We ran SevenNet-0 (machine-learned potential) on Al4RhNbTi2 (No. 47) and found that its B_0 is 151 GPa.
We ran N12 on HgPb2SSe2 (No. 156) and found that its hole conductivity effective mass (directional harmonic mean) is 0.675 m₀.
We ran DFT (PBEsol) on Mn3Ga (Fm-3m) (remark: without LO-TO splitting) and found that its highest optical phonon frequency at Γ is 270 cm-1.
When In3Rh2 (No. 164) (uniaxial strain ∥ [0001]: -0.8%) is calculated with hybrid DFT (HSE06), the lowest zone-center optical phonon frequency (negative if imaginary) is 105.4 cm-1.